Computed values

We ran r2SCAN on BaTa3Zn5 (P-6m2) and found that its atomic volume is 20.2 Å3/atom.
When HfMo2Mn (P1) is calculated with r2SCAN (remark: the magnetic order is undecided), the total magnetic moment per atom is 0.00 μB per atom.
We ran r2SCAN on Ir2Si3 (Pca21) and found that its total magnetic moment per atom is 0.00 μB per atom.
When YCo4Ir (P-6m2) is calculated with r2SCAN, the maximum magnetic moment on an individual atom is 1.96 Bohr magnetons, the spontaneous magnetization is 1.01 T, the unsigned degree of spin polarisation at E_F is 75 % and the energy by which FM order is favored over the best competing order is 62 meV per magnetic atom.